| Compound | Symmetry | Functional | Calculated band-gap energy [eV] |
|---|---|---|---|
| TeBr3 | Cm, #8 | HISS+SOC | 2.94 |